First-principles data

According to HSE06, AuRuSnZn (F-43m, No. 216) (remark: doubtful: differences from other cells or methods may come from unequal k-meshes, smearings or other settings) has a lowest optical phonon frequency at Γ (imaginary shown as negative) of 81.37 cm-1.